Crystal & Symmetry & Method & Result & experiment \\
\hline
TiNiB2 & Pnma & PBE & atomic volume 9.3 Å^3/atom & - \\
rhombohedral Cs5AuP2 & R-3m, no. 166 & r²SCAN+rVV10 & G 8 GPa; E-modulus 20 GPa & - \\
fcc Ca & Fm-3m & r2SCAN & K 18 GPa; G 9 GPa; E-modulus 23 GPa & bulk modulus 18.4 GPa (fcc), shear modulus 7.35 GPa, Young's modulus 19.5 GPa \\
tetragonal barium indium tantalate & P4/mmm, no. 123 & r2SCAN & atomic volume 14.4 Å^3/atom & - \\
tetragonal perovskite potassium trifluorochromate(II) & - & r²SCAN+U & density 3.35 g cm⁻³; energy above the convex hull of competing phases 47 meV/atom & - \\
cubic Th3Co3Sb4 & I-43d, no. 220 & r2SCAN & maximum magnetic moment on an individual atom 1.08 Bohr magnetons; magnetisation μ0M 0.16 T; abs((N_↑ − N_↓)/(N_↑ + N_↓)) at EF 100 %; E(lowest non-FM order) − E(FM) 22 meV per magnetic atom & - \\
rhombohedral hafnium monofluoride & R-3m, no. 166 & r²SCAN+rVV10 & ΔHf -2.44 eV/atom & - \\
cubic Ba2FeSbO6 & Fm-3m, no. 225 & HSE06 & total magnetic moment per atom 0.00 μB/atom & - \\
orthorhombic K2CuSb & Cmcm, no. 63 & HSE06 & atomic volume 33.2 Å^3/atom & - \\
NaLi2Cl3 & Cmc21 & r2SCAN & ΔHf -2.05 eV/atom & - \\
monoclinic CuBeInS3 & Cc, no. 9 & HSE06 & calculated band-gap energy 2.21 eV & - \\
orthorhombic MnSnS2 & Pmmn, no. 59 & r2SCAN & total magnetic moment per atom 0.00 μB/atom & - \\
triclinic FeSb2O6 & P1, no. 1 & r²SCAN+U & atomic volume 11.9 Å^3/atom & - \\
K4Sb3AsO12 & R-3m & HSE06 & calculated minimum direct band gap 2.84 eV & - \\
cubic Mn2CrGa & Fm-3m, no. 225 & PBEsol & calculated band-gap energy 0.00 eV & - \\
SrFeVO5 & C2/c & r²SCAN+U & density 4.36 g cm⁻³; energy above the convex hull of competing phases 31 meV/atom & - \\
CsKCa2Bi2 & Pmn21 & r²SCAN+rVV10 & ΔHf -0.86 eV/atom & - \\
orthorhombic CuFe4S4 & Pmm2, no. 25 & r²SCAN+rVV10 & ΔHf -0.40 eV/atom & - \\
monoclinic ferrous oxide & P2/m, no. 10 & r²SCAN+U & total magnetic moment per atom 0.00 μB/atom & - \\
trigonal MgGa2Te2Br2 & P3m1, no. 156 & r²SCAN+rVV10 & density 4.71 g cm⁻³; energy above the convex hull of competing phases 17 meV/atom; cohesive energy per atom 3.22 eV/atom & - \\
Mn3NiC & P-4m2 & PBE & total magnetic moment per atom 0.00 μB/atom & - \\
trigonal CsSc(SeO4)2 & P-3, no. 147 & HSE06 & calculated band-gap energy 6.39 eV & - \\
Y3Au7In2 & I4/mmm & r2SCAN & ΔHf -0.74 eV/atom & - \\
rhombohedral RbNiCrCl6 & R3, no. 146 & r²SCAN+rVV10 & density 3.23 g cm⁻³; energy above the convex hull of competing phases 172 meV/atom; cohesive energy per atom 3.39 eV/atom & - \\
monoclinic MgBe2BP2O8(PO4) & C2, no. 5 & HSE06 & atomic volume 10.8 Å^3/atom & - \\
hexagonal Co2IrPd2 & P6_3/mmc, no. 194 & r2SCAN & atomic volume 13.4 Å^3/atom & - \\
cubic KFe(CN)3 & Fm-3m, no. 225 & r²SCAN+rVV10 & density 2.38 g cm⁻³; energy above the convex hull of competing phases 80 meV/atom; cohesive energy per atom 5.59 eV/atom & - \\
hexagonal LuPdBe & P6_3/mmc, no. 194 & r2SCAN & total magnetic moment per atom 0.00 μB/atom & - \\
orthorhombic NbNBr & Pmmn, no. 59 & r²SCAN+D3 & ΔHf -1.15 eV/atom & - \\
half-Heusler ZrPtSn & - & r²SCAN+rVV10 & atomic volume 21.4 Å^3/atom & - \\
monoclinic La2BrCl2 & C2/m, no. 12 & HSEsol & calculated minimum direct band gap 0.84 eV; density 4.57 g cm⁻³; energy above the convex hull of competing phases 28 meV/atom & - \\
monoclinic ordered Ba0.5Sr0.5I2 & P2/m, no. 10 & DD-r²SCANH with spin-orbit coupling & difference between the lowest direct and fundamental band gaps (E_dir − Eg) in DD-r2SCANH 0.01 eV & - \\